Calculated properties

At the r²SCAN level, an O atom (bonded to 3 Zn; 3.00 Å from the defect) at an O vacancy with one H 3.7 Å away (charge -1; as H on metal; the missing O was bonded to 1 In and 2 Zn; the metals nearest to the vacant site are In at 1.7 Å, Zn at 1.8 Å, Zn at 1.9 Å, Zn at 2.5 Å and Zn at 3.2 Å) in amorphous InGaZnO4 with a low mass density of 5.24 g cm⁻³ (remark: such values missed their lab check; a learned potential made the glass; metals trap two of the electrons, and in HSE06 such forms are almost never as stable as charge +1) shows an electric quadrupole coupling constant C_Q of the O-17 nucleus of 3.98 MHz and an asymmetry parameter of the nuclear quadrupole interaction of 0.31.

At the r²SCAN level, Si-site Mo in the core of the 90° Si-core Shockley partial in SiC (F-43m, no. 216) (Burgers vector 1/6⟨112⟩, line along ⟨110⟩, glide plane (111), core structure: glide set, with the double-period reconstruction, one defect per 12.3 Å of line) shows a d_NN(Mo), bulk, q = +1 of 1.99 angstrom, a Löwdin partial charge of Mo in the bulk for the +1 charge state of 1.10 e and a Hirshfeld magnetic moment of Mo in the bulk in charge state +1 of 0.74 μ_B.

At the harmonic transition-state theory on RPBE//rev-vdW-DF2 level, the HfSi(210) surface reaction CH2CHCHC* → CHCHCHC* + H* (Si-terminated slab, cell edges b < c < a) shows a 200 °C forward rate constant, log10(k/s⁻¹) of 1.9, a 300 °C forward rate constant, log10(k/s⁻¹) of 3.9, a 400 °C forward rate constant, log10(k/s⁻¹) of 5.2 and a lg(k_rev/s⁻¹) at 300 °C, site-normalised, unit coverages of 4.7.

At the LAK on r2SCAN geometries level, an O atom (bonded to 4 In; 3.54 Å from the defect) at interstitial H (charge +1; as a hydroxyl; nearest metals Zn at 2.5 Å, In at 2.8 Å, In at 2.9 Å, In at 3.0 Å and In at 3.0 Å) in a-In–Ga–Zn–O with cation ratio In:Ga:Zn = 10:1:1 (remark: such values missed their lab check; a learned potential made the glass; the structure isn't a minimum in HSE06; includes a lasting rearrangement of the glass) shows an electric quadrupole coupling constant C_Q of the O-17 nucleus of 0.52 MHz.

At the level of a collision-limit estimate on CCSD(T)//PBE0-D3(BJ), the gas-phase reaction VCl3(OiPr) → VCl3 + OiPr (remark: not checked against measurements; the program warned about an electronic state) shows an upper bound on log10(k∞/s⁻¹) at 200 °C of -19.1, an upper bound on log10(k∞/s⁻¹) at 300 °C of -12.4 and an upper bound on log10(k∞/s⁻¹) at 400 °C of -7.6.

According to HSE, P on the Se site (P_Se) in zinc-blende ZnSe (F-43m, no. 216) (spin state with total moment 1 μB for defect charge 0 and 0 μB for defect charge -1) has an acceptor level (0/−) above E_v of 0.35 eV and an acceptor level (0/−) below E_c of 2.07 eV. In the lab, ZnSe (F-43m) shows a defect level above the valence band of 87 meV (for P, acceptor, Se site, approximate) and a defect level above the valence band of 500 meV (for P, acceptor, deeper of two listed levels).

At the r2SCAN on r2SCAN+rVV10 geometries level, intact adsorbed BMe3 on a-HfO2 (6.7 OH/nm²) (adsorption density 0.84 nm⁻²) (remark: one small patch, and a learned potential made the glass) shows an adsorption-induced vacuum level shift ΔE_vac (relative to the surface without adsorbate) of 0.66 eV.

According to r²SCAN, Cd on the Zr site (Cd_Zr) in ZrSi2 (Cmcm, no. 63) (element-rich limits at μ_i = μ_i(pure element) or where a vacancy formation energy reaches zero, other compounds neglected) (remark: not checked against measurements) has a Cd impurity formation energy in the Zr-rich limit, referenced to bulk Cd of 4.35 eV and a Cd impurity formation energy in the Si-rich limit, referenced to bulk Cd of 2.77 eV.

According to r²SCAN, an O atom (bonded to 1 In and 3 Zn; 3.79 Å from the defect) at interstitial H (charge -1; as a hydroxyl; nearest metals Zn at 2.4 Å, In at 2.5 Å, Zn at 2.7 Å, In at 2.8 Å and In at 3.0 Å) in a-In–Ga–Zn–O with cation ratio In:Ga:Zn = 4:1:1 (remark: such values missed their lab check; a learned potential made the glass; it may ionize in a larger cell; metals trap two of the electrons, and in HSE06 such forms are almost never as stable as charge +1) has an electric quadrupole coupling constant C_Q of the O-17 nucleus of 3.17 MHz and an asymmetry parameter of the nuclear quadrupole interaction of 0.59.

At the HSE06 ΔSCF on r2SCAN+rVV10 geometries level, a C atom (bonded to H and 2 C; one of 5 alike) of intact adsorbed aniline on pristine In0.5Ga0.5As (110) facet (adsorption density 0.69 nm⁻²) (remark: its lab check passed, but had no case like this; the alloy is an ordered stand-in) shows an E_B(C 1s) (adsorbate-free surface E_vac = 0, calibrated to one experimental line) of 289.76 eV.

At the harmonic transition-state theory on optB88-vdW//rev-vdW-DF2 level, the reaction BH3* → BH2* + H* on Rh(211) precovered with 1.7 hfac per nm² (1.78 nm² cell, hfac: hexafluoroacetylacetonate) (remark: the same calculation in rev-vdW-DF2 missed its lab check on clean surfaces' barriers; the layer has a lower arrangement that the search missed; the search may have missed a lower arrangement of the layer) shows a 200 °C forward rate constant, log10(k/s⁻¹) of 11.8, a 300 °C forward rate constant, log10(k/s⁻¹) of 12.2, a 400 °C forward rate constant, log10(k/s⁻¹) of 12.5 and a lg(k_rev/s⁻¹) at 300 °C, site-normalised, unit coverages of 8.4.

According to HISS, C on O's site with added H near the interface of amorphous Al2O3 on β-Ga2O3(-201) (3.4 Å on the β-Ga2O3 side of interface 1) (remark: one site in one model; includes a wider rearrangement of the stack; an unsure charge correction; not checked against measurements) has a detachment energy of hydrogen as a free atom, with the charge state staying at +3 of 3.09 eV.

At the rev-vdW-DF2 level, indium replacing one tantalum atom 3.3 Å below the nitrogen-terminated (10-11) face of ε-phase TaN shows a height of In relative to the top atomic plane of the clean surface of -3.30 angstrom, a Δr(In) relative to the lattice site of 0.02 angstrom, an In–N nearest-neighbour distance of 2.19 angstrom, an In–Ta nearest-neighbour distance of 2.92 angstrom, an In Bader charge of 0.84 e and a maximum host-atom displacement of 0.20 angstrom.

At the GGA-PBEsol level, non-polar orthorhombic (Pbcn) Hf0.5Zr0.5O2 with N on 1.56% of the anion sites and F on 1.56% of the anion sites (fully relaxed Hf16Zr16O62NF supercell, one special quasi-random structure) (remark: not checked against measurements) shows an energy relative to the polar o-phase (Pca2_1) of 93.2 meV per formula unit.

At the HSE level, the Ca-Si pair (Ca_Al–Si_Al) in alpha-Al2O3 (charge +2, spin 1, about C1 symmetry, nucleus: O with 4 Al at 1.87 to 2.20 Å and 1 O at 2.15 Å, with the most spin) shows a net p-electron spin within the atom's projector augmented-wave sphere of 0.460 electrons.

At the r²SCAN level, Ga on In's site next to a vacancy of In in bixbyite In2O3 (Ia-3) (on the In site with 6 O neighbours at a mean 2.18 Å and the In site with 6 O neighbours at a mean 2.19 Å, net spin 1 μB at charge -2 and 0 μB at charge -3, in a metastable form at charge -2) (remark: one charge is never the lowest (negative U); such values missed their lab check) shows a lattice relaxation energy in charge state -2, starting from the relaxed structure of charge state -3 of 0.33 eV, a Huang-Rhys parameter for charge state -2, from the relaxed geometry of charge state -3 of 9.1, a ħω_eff, charge state q = -2, along the -2/-3 configuration coordinate of 18 meV, a lattice relaxation energy in charge state -3, starting from the relaxed structure of charge state -2 of 0.73 eV, a Huang-Rhys parameter for charge state -3, from the relaxed geometry of charge state -2 of 19 and a ħω_eff, charge state q = -3, along the -2/-3 configuration coordinate of 32 meV.

At the rev-vdW-DF2 level, the fragmentation of adsorbed TiCl4 into adsorbed TiCl3 and one chlorine adatom on the Si-terminated (111) face of C54 TiSi2 precovered with hydrogen at an areal density of 17.6 atoms/nm² (cell cross-section 1.36 nm^2) (remark: this method missed its lab check on clean surfaces' barriers; the surface itself rearranges; the layer has a lower arrangement that the search missed; the barrier may be too high, as the path starts above the reactants' lowest state; the search may have missed a lower arrangement of the layer; may include a further rebuilding of the surface) shows a transition-state energy relative to the adsorbed reactant of 0.79 eV.

According to RPBE, one Pd atom adsorbed on (2×1)-O/Mo(110) with 1/2 ML O at 3-fold hollow sites (allowing chemical reaction with the surface) (remark: the same calculation in r2SCAN+rVV10 missed its lab check; it reacts with the surface, and a lower structure may well be missing) has an atomic binding energy to the surface, referenced to the atom in vacuum (positive if bound) of 2.80 eV.

According to r²SCAN, Ru diffusion along the coincidence interface of Mo(110) with Ti-terminated TiN(111) (14:13 heterointerface supercell, azimuthal angle 0.8°, misfit strain of 0.2% and -2.7% accommodated in TiN) (remark: this method missed its lab check; an idealized interface; may depend on the cell's width) has an activation energy in the easiest direction minus the bulk value of 0.09 eV and an activation energy of the triple product sδD_gb minus that of bulk diffusion (easiest direction) of -0.55 eV.

According to r2SCAN+rVV10, the reaction N2H4(g) + H* → N2H3* + H2(g) (exchange with a surface group; the molecule's H atom bonds to the surface group's H atom, and the rest of the molecule stays on the surface) at a surface Al atom on (10-10) face of AlN, otherwise bare (slab area 1.23 nm² per cell) (remark: not checked against measurements; a higher saddle may lie on the way; the barrier may be largely the molecule's release from another site; the saddle covers only a later part of the step; the saddle covers only part of the step; the saddle may be that of another motion) has a reverse barrier from the adsorbed products of 0.03 eV.

At the HISS level, Al2O3/Si(001) interface with a nearby oxygen vacancy (6.7 Å into the amorphous Al2O3 from interface 1, the upper (001) face of Si against Al2O3, total charge +1, reaction: H in the O vacancy → the vacancy + H on a nearby anion) (remark: one path at one site in one model; not checked against measurements) shows a forward barrier height of 2.57 eV, an activation energy for the reverse reaction, E_a,r of 0.42 eV and a ΔE = E_final − E_initial of 2.15 eV.

According to GGA-PBEsol, the band of the O-H stretch of OH bonded to Al and Si (mixed with the O-H stretch of weakly hydrogen-bonded OH bonded to Si; one mode per cell) at the reacting site after the step O-SiMe3* + Al2Me6 → O-Al2Me5* + SiMe4 (earlier: SiMe3(NMe2) binds at O-H and loses NMe2 as HNMe2) on OH-terminated α-cristobalite SiO2(101) with 4.9 single Si-OH groups per nm² (supercell cross-section 1.6 nm²) (remark: not checked against measurements; the product may have lower forms) has an IR intensity per cell from the dynamic dipole normal to the surface of 1.6 km/mol.

According to r²SCAN, the Si_Ru–Si_Ru defect pair in Ru (P6_3/mmc, no. 194) (separated by 4.33 Å, their lattice sites by 4.27 Å, 3 host atoms adjacent to both, 96-site supercell) has an excess relaxation volume of the pair over the two separated defects combined of 0.1 Å³, a maximum host-atom displacement of 0.03 angstrom, a Bader charge on Si of 0.33 e, a d_min(Si-Ru) of 2.63 angstrom and a displacement of Si from the ideal lattice site of 0.03 angstrom.

According to HSE, B on the N site (B_N) in ordered In0.125Al0.875N (Cm, no. 8) (ordered alloy, Wyckoff position 2a, coordinated by 4 Al at an average distance of 1.94 Å) (remark: a charge may not be stable) has a q_max (stable charge states) of 6 e.